Simulation summary

Cd2Ca3As2Se2 (space group R-3m, No. 166) was studied in r2SCAN, where its calculated energy band gap equals 1.61 eV.
Within HSE06, Ba2Cu2SO4Se2 (space group C2, No. 5) is found to have a calculated energy band gap of 2.55 eV.
Within HSE06, Ti2PtO6 (space group P-31m, No. 162) is found to have a calculated energy band gap of 1.74 eV.
MoO2(TeO3) (space group P21/m) was studied in HSE06, where its calculated energy band gap equals 2.90 eV.
Ba3SiTe5 (space group I4/mcm, No. 140) was studied in HSE06, where its calculated energy band gap equals 0.97 eV.
Within HSE06, Nb8LiO10 (space group Pmmm, No. 47) is found to have a calculated energy band gap of 0.00 eV.
Within HSE06, InNbO3 (space group P4mm) is found to have a calculated energy band gap of 0.56 eV.
Hf2SeS3 (space group P-3m1, No. 164) was studied in HSE06, where its calculated energy band gap equals 1.52 eV.
Within HSE06, tellurium disulfide (space group P-3m1, No. 164) is found to have a calculated energy band gap of 0.59 eV.
Within HSE06, Lu2O2(CO3) (space group C2/c) is found to have a calculated energy band gap of 6.53 eV.
Within r2SCAN+U, CaFeMoSb2P6O24 (space group P1, No. 1) is found to have a calculated energy band gap of 0.76 eV.
Within r2SCAN+rVV10, AlCdSiP3 (space group P21, No. 4) is found to have a calculated energy band gap of 1.93 eV.
sodium peroxide (space group Cmce, No. 64) was studied in r2SCAN, where its calculated energy band gap equals 3.12 eV.
RuHf16Zn15O48 (space group P1, No. 1) was studied in HSE06, where its calculated energy band gap equals 3.37 eV.
Within HSE06, lithium iron(III) oxide (space group P63mc, No. 186) is found to have a calculated energy band gap of 1.87 eV.
MgCo4ZnB4 (space group P2/c) was studied in r2SCAN, where its calculated energy band gap equals 0.00 eV.
CuLu2CsTeSe3 (space group P3m1, No. 156) was studied in HSE06, where its calculated energy band gap equals 1.65 eV.
Within r2SCAN+U, CrLiSi2O6 pyroxene (space group P21/c, No. 14) is found to have a calculated energy band gap of 3.71 eV.
Rh4ZrSc3SbTe3 (space group P-43m, No. 215) was studied in r2SCAN, where its calculated energy band gap equals 1.00 eV.
Within HSE06, Nb2SrO4 (space group Pmmn, No. 59) is found to have a calculated energy band gap of 1.86 eV.
Within evGW0, In4SeS3 (space group Pmn21, No. 31) is found to have a calculated energy band gap of 2.08 eV.
Within r2SCAN+rVV10, Hf2Sc5CsS12 (space group C2/m, No. 12) is found to have a calculated energy band gap of 1.60 eV.
Within HSE06, CuSi2P3 (space group Cc, No. 9) is found to have a calculated energy band gap of 0.98 eV.
Zr6AlN4 (space group Cmcm, No. 63) was studied in HSE06, where its calculated energy band gap equals 0.00 eV.